First-principles data

r²SCAN+D3(BJ) run on CaClI [C2/m, no. 12], +3% uniaxial strain along [001], other dimensions held finished: energy relative to the unstrained cell = 3.298 meV/atom, uniaxial stress, positive in tension = 1.006 GPa
PET-OMat-S (machine-learned potential) run on chalcopyrite CuAlTe2, -2.4% biaxial strain in the (001) plane finished: energy relative to the unstrained cell = 6.184 meV/atom, mean in-plane stress, positive in tension = -1.522 GPa
DFT (LDA) run on delafossite AgInO2 [R-3m], +2% uniaxial strain along [11-20], other dimensions held finished: energy relative to the unstrained cell = 3.091 meV/atom, uniaxial stress, positive in tension = 3.384 GPa
DFT (LDA) run on Cs2GeP2 [Ibam], -3.6% biaxial strain in the (100) plane, other dimensions held finished: energy relative to the unstrained cell = 20.09 meV/atom, mean in-plane stress, positive in tension = -3.003 GPa
DFT-r2SCAN run on B5Bi2As2Sb [R3m, no. 160], -1% biaxial strain in the (0001) plane finished: energy relative to the unstrained cell = 2.904 meV/atom, mean in-plane stress, positive in tension = -2.747 GPa
r²SCAN+D3(BJ) run on BeCdSe2 [P-4m2, no. 115], +1% biaxial strain in the (001) plane finished: energy relative to the unstrained cell = 1.046 meV/atom, mean in-plane stress, positive in tension = 0.782 GPa
PET-MAD-S 1.6 (machine-learned potential) run on B4N2PAs [R3m, no. 160], -1.5% uniaxial strain along [0001], other dimensions held finished: energy relative to the unstrained cell = 3.937 meV/atom, uniaxial stress, positive in tension = -9.352 GPa
DFT-r2SCAN run on ScTlSnBr6 [P312], -0.75% uniaxial strain along [1-100] finished: energy relative to the unstrained cell = 0.059 meV/atom, uniaxial stress, positive in tension = -0.068 GPa
MACE-MPA-0 (machine-learned potential) run on L10 VIr [P4/mmm], +1.8% shear strain between [110] and [001] finished: energy relative to the unstrained cell = 1.555 meV/atom, shear stress = 2.005 GPa
DFT (LDA) run on Cs2Ga2As2O [C2/m, no. 12], +2.25% shear strain between [100] and [010] finished: energy relative to the unstrained cell = 1.040 meV/atom, shear stress = 0.591 GPa
PET-MAD-S 1.6 (machine-learned potential) run on GaAlSSe2 [Cc, no. 9], -1.5% biaxial strain in the (001) plane finished: energy relative to the unstrained cell = 3.142 meV/atom, mean in-plane stress, positive in tension = -1.426 GPa
DFT-PBEsol run on TaW3Mo4 [Pmmm, no. 47], +1.5% biaxial strain in the (100) plane (remark: doubtful) finished: energy relative to the unstrained cell = 12.57 meV/atom
SCAN run on LiScC [F-43m, no. 216], -1% uniaxial strain along [111] finished: energy relative to the unstrained cell = 0.567 meV/atom, uniaxial stress, positive in tension = -1.349 GPa
PET-OMAD-S (machine-learned potential) run on CaZn2As2 [P-3m1, no. 164], -2% biaxial strain in the (0001) plane finished: energy relative to the unstrained cell = 7.437 meV/atom, mean in-plane stress, positive in tension = -3.023 GPa
DFT-HSE06 run on ordered GaP0.2As0.2Sb0.6 [R3m, no. 160], +1.6% biaxial strain in the (10-10) plane, other dimensions held finished: energy relative to the unstrained cell = 6.003 meV/atom, mean in-plane stress, positive in tension = 2.263 GPa
DFT-r2SCAN run on Cu2CdSiSeTe3 [Cm, no. 8], -2% uniaxial strain along [100] finished: energy relative to the unstrained cell = 2.236 meV/atom, uniaxial stress, positive in tension = -1.349 GPa